- Tb4PdGa12 (Im-3m): DFT-r2SCAN imaginary part of the interband dielectric function at 0.5 eV 110, imaginary part of the interband dielectric function at 0.75 eV 70, imaginary part of the interband dielectric function at 1 eV 54, imaginary part of the interband dielectric function at 1.25 eV 47, imaginary part of the interband dielectric function at 1.5 eV 36, imaginary part of the interband dielectric function at 2 eV 28
- Sc4SnC2Te (P-6m2): DFT-r2SCAN imaginary part of the interband dielectric function at 0.5 eV 4.2, imaginary part of the interband dielectric function at 0.75 eV 10, imaginary part of the interband dielectric function at 1 eV 21, imaginary part of the interband dielectric function at 1.25 eV 25, imaginary part of the interband dielectric function at 1.5 eV 15, imaginary part of the interband dielectric function at 2 eV 14
- Ba2SrCaCu (P4/mmm): DFT-r2SCAN imaginary part of the interband dielectric function at 3 eV 4.9, imaginary part of the interband dielectric function at 5 eV 1.9
- MgSc8S4 (I4/m): DFT-r2SCAN imaginary part of the interband dielectric function at 0.5 eV 48, imaginary part of the interband dielectric function at 0.75 eV 46, imaginary part of the interband dielectric function at 1 eV 33, imaginary part of the interband dielectric function at 1.25 eV 17, imaginary part of the interband dielectric function at 1.5 eV 14, imaginary part of the interband dielectric function at 2 eV 12
- Li2MgPd2In2 (R-3m): DFT-r2SCAN imaginary part of the interband dielectric function at 0.5 eV 43, imaginary part of the interband dielectric function at 0.75 eV 22, imaginary part of the interband dielectric function at 1 eV 25, imaginary part of the interband dielectric function at 1.25 eV 23, imaginary part of the interband dielectric function at 1.5 eV 18, imaginary part of the interband dielectric function at 2 eV 6.8
- Au2AgIn (I4/mmm): DFT-r2SCAN imaginary part of the interband dielectric function at 3 eV 6.2, imaginary part of the interband dielectric function at 5 eV 4.0
- YHfCo4 (F-43m): DFT-r2SCAN imaginary part of the interband dielectric function at 3 eV 18, imaginary part of the interband dielectric function at 5 eV 6.3
- HfTa4W (C2/m): DFT-r2SCAN imaginary part of the interband dielectric function at 3 eV 16, imaginary part of the interband dielectric function at 5 eV 16
- BaMnAsO6 (P312): r2SCAN+U imaginary part of the interband dielectric function at 3 eV 1.5, imaginary part of the interband dielectric function at 5 eV 2.3
- Ca4RhN (C2/c): DFT-r2SCAN imaginary part of the interband dielectric function at 0.5 eV 42, imaginary part of the interband dielectric function at 0.75 eV 16, imaginary part of the interband dielectric function at 1 eV 9.9, imaginary part of the interband dielectric function at 1.25 eV 8.6, imaginary part of the interband dielectric function at 1.5 eV 8.8, imaginary part of the interband dielectric function at 2 eV 8.8
- BaNiCuAs2 (I-4m2): DFT-r2SCAN imaginary part of the interband dielectric function at 3 eV 5.8, imaginary part of the interband dielectric function at 5 eV 7.3
- ZrNiIn (P-62m): DFT-r2SCAN imaginary part of the interband dielectric function at 3 eV 16, imaginary part of the interband dielectric function at 5 eV 10
- La4Zn3Si5 (P-6m2): DFT-r2SCAN imaginary part of the interband dielectric function at 0.5 eV 49, imaginary part of the interband dielectric function at 0.75 eV 31, imaginary part of the interband dielectric function at 1 eV 20, imaginary part of the interband dielectric function at 1.25 eV 23, imaginary part of the interband dielectric function at 1.5 eV 20, imaginary part of the interband dielectric function at 2 eV 19
- ScPuSe2 (R-3m): DFT-r2SCAN imaginary part of the interband dielectric function at 0.5 eV 19, imaginary part of the interband dielectric function at 0.75 eV 21, imaginary part of the interband dielectric function at 1 eV 26, imaginary part of the interband dielectric function at 1.25 eV 25, imaginary part of the interband dielectric function at 1.5 eV 17, imaginary part of the interband dielectric function at 2 eV 7.5
- EuMoF6 (R-3): r2SCAN+U imaginary part of the interband dielectric function at 0.5 eV 3.4, imaginary part of the interband dielectric function at 0.75 eV 0.56, imaginary part of the interband dielectric function at 1 eV 0.24, imaginary part of the interband dielectric function at 1.25 eV 0.01, imaginary part of the interband dielectric function at 1.5 eV 0.06, imaginary part of the interband dielectric function at 2 eV 0.00
- BaLaPd2In4 (Amm2): DFT-r2SCAN imaginary part of the interband dielectric function at 3 eV 11, imaginary part of the interband dielectric function at 5 eV 5.6